Task: estimate the r2SCAN+rVV10 result for RhVS3 (Pna21).
Answer: density 5.14 g/cc, E<sub>compound</sub> − E<sub>competing</sub> phases 69 meV/atom and cohesive energy (E<sub>coh</sub>) 4.88 eV/atom

Q: What does r²SCAN give for the (100) facet of Mn<sub>3</sub>IrB (Pm-3m, no. 221)?
A: The E<sub>surf</sub> is 0.98 J/m².

Q: What does r2SCAN+rVV10 give for CrHfNSe<sub>2</sub> (C2/m, no. 12)?
A: The calculated minimum direct band gap is 0.54 eV.

Q: What does r²SCAN give for SrCoPd (P2<sub>1</sub>/m, no. 11)?
A: The density is 6.29 g/cc, the E<sub>compound</sub> − E<sub>competing</sub> phases is 60 meV/atom, the cohesive energy (E<sub>coh</sub>) is 3.88 eV/atom and the D(E<sub>F</sub>) is 0.46 per eV per atom.

Q: What does r²SCAN give for Hg<sub>2</sub>ZnSe<sub>2</sub>I<sub>2</sub> (C2, no. 5)?
A: The calculated VBM–CBM gap is 1.58 eV.

Task: estimate the DD-RSH-CAM result for KCN (potassium cyanide) (P6<sub>3</sub>mc, no. 186).
Answer: calculated VBM–CBM gap 11.44 eV

Task: estimate the r2SCAN+rVV10 result for Ta4SnAs5 (R-3m).
Answer: formation enthalpy -0.36 eV/atom

Q: What does r²SCAN give for the (012) facet of Ca2TiReO6 (P-1)?
A: The E<sub>surf</sub> is 1.19 J/m².

Q: What does r²SCAN give for HfTiFe<sub>3</sub>Ga (R3m, no. 160)?
A: The formation enthalpy is -0.31 eV/atom.

Task: estimate the r²SCAN result for ScTi<sub>3</sub>N<sub>5</sub> (Pbam, no. 55).
Answer: calculated minimum direct band gap 0.08 eV

Q: What does PBEsol+DMFT at 600 K with a fixed double counting give for chromium germanium carbide MAX phase (P6<sub>3</sub>/mmc, no. 194) (double counting: fixed, bands: pbesol, kelvin: 600)?
A: The percentage of magnetic-ion-derived states at the poorer edge of the DMFT gap E<sub>g</sub>, reported as 0 if E<sub>g</sub> is zero or set by a wide band is 0.00 %.

Task: estimate the r2SCAN+U result for Cu<sub>3</sub>ZnFe<sub>8</sub>O<sub>16</sub> (P-4m2, no. 115).
Answer: modulus of elasticity in shear 68 GPa and Young's modulus 182 GPa